With rev-vdW-DF2, we obtain for the reaction N2H4* → NH2NH* + H* on Mo(110) precovered with 1.7 (Cp) per nm² (1.75 nm² cell) (remark: this method missed its lab check on clean surfaces' barriers) an activation energy from the adsorbed reactant of 0.46 eV and a reverse activation barrier from the separately adsorbed products of 1.76 eV.

With optB88-vdW//rev-vdW-DF2, we obtain for CH3C(C)C(CH)CH3* dissociation to CH3C(C)C(C)CH3* + H* at the (10-11) surface of ruthenium (remark: the same calculation in rev-vdW-DF2 missed its lab check) an activation energy from the adsorbed reactant of 0.44 eV.

Calculations on the reaction Co(iPr-amd)2* → Co(CH3CH(CH2)NC(CH3)NCH(CH3)CH3)(iPr-amd)* + H* on Co/Si-terminated CoSi(100) (iPr-amd: N,N'-diisopropylacetamidinate) with optB88-vdW//rev-vdW-DF2 (remark: the same calculation in rev-vdW-DF2 missed its lab check; close to its periodic image, so may depend on the cell's size; the barrier may be too low, as DFT didn't follow the whole path) yield an activation energy from the adsorbed reactant of 0.62 eV.

Calculations on the reaction Al(acac)(CH3)* → Al(CH3)* + acac* on Rh(211) (acac: acetylacetonate) with optB88-vdW//rev-vdW-DF2 (remark: the same calculation in rev-vdW-DF2 missed its lab check; DFT didn't follow the whole path) yield an activation energy from the adsorbed reactant of 1.22 eV.

With optB88-vdW//rev-vdW-DF2, we obtain for the reaction TiF* → Ti* + F* on Si-terminated C49-TiSi2(021) (axes a < c < b) (remark: the same calculation in rev-vdW-DF2 missed its lab check) an activation energy from the adsorbed reactant of 1.05 eV.

With rev-vdW-DF2, we obtain for the reaction Mo((CH3)3CNH)((CH3)3CN)(NH3)* → Mo((CH3)3CNH)((CH3)3CN)(NH2)* + H* on Mo/N-terminated β-Mo2N(001) (remark: this method missed its lab check; the program warned about an electronic state; the barrier may be too low, as DFT didn't follow the whole path) an activation energy from the adsorbed reactant of 0.78 eV.

With optB88-vdW//rev-vdW-DF2, we obtain for CHC(CF3)O* dissociation to CC(CF3)O* + H* at the (111) surface of iridium (remark: the same calculation in rev-vdW-DF2 missed its lab check) an activation energy from the adsorbed reactant of 0.71 eV.

With rev-vdW-DF2, we obtain for the reaction CpH* → (Cp)* + H* on Si-terminated hexagonal MoSi2(10-11) (remark: this method missed its lab check) an activation energy from the adsorbed reactant of 0.90 eV and an E_TS relative to the gas-phase reactant of -0.41 eV.

With r²SCAN+rVV10//rev-vdW-DF2, we obtain for the reaction SiHF* → SiF* + H* on Si-terminated CoSi2(111) (remark: the same calculation in rev-vdW-DF2 missed its lab check) an activation energy from the adsorbed reactant of 1.02 eV.